{"formula": "hexagonal ZrP", "sg": "#194", "xc": "r2SCAN", "net moment [μB per atom]": 0.00}
{"formula": "NbBO4", "sg": "I41/amd", "xc": "r2SCAN+rVV10", "net moment [μB per atom]": 0.00}
{"formula": "PrAl2Si2", "sg": "#164", "xc": "vdW-DF-cx", "remark": "4f moments left out", "net moment [μB per atom]": 0.00}
{"formula": "Mn2V3O8", "sg": "#212", "xc": "r2SCAN+U", "remark": "the magnetic order is undecided", "net moment [μB per atom]": 1.00}
{"formula": "Ba6Pt2Zn", "sg": "#162", "xc": "r2SCAN", "net moment [μB per atom]": 0.00}
{"formula": "ZnSb4O9", "sg": "#13", "xc": "HSE06", "net moment [μB per atom]": 0.00}
{"formula": "AgRhS2", "sg": "#11", "xc": "r2SCAN", "net moment [μB per atom]": 0.00}
{"formula": "Y3SbO7", "sg": "#63", "xc": "r2SCAN", "net moment [μB per atom]": 0.00}
{"formula": "orthorhombic YAlO3", "xc": "r2SCAN", "net moment [μB per atom]": 0.00}
{"formula": "SrCaSn", "sg": "#62", "xc": "HSE06", "net moment [μB per atom]": 0.00}
{"formula": "Ti3Ge2", "sg": "#127", "xc": "PBEsol", "net moment [μB per atom]": 0.00}
{"formula": "Sc3Mo4", "sg": "#139", "xc": "PBEsol", "net moment [μB per atom]": 0.00}
{"formula": "MgTe", "sg": "#216", "xc": "r2SCAN+rVV10", "net moment [μB per atom]": 0.00}
{"formula": "MoAlSi", "sg": "#107", "xc": "r2SCAN", "net moment [μB per atom]": 0.00}
{"formula": "DyMgPd", "sg": "P-62m", "xc": "r2SCAN", "remark": "4f moments left out", "net moment [μB per atom]": 0.00}
{"formula": "K2MnBr5", "sg": "#107", "xc": "r2SCAN+rVV10", "net moment [μB per atom]": 0.50}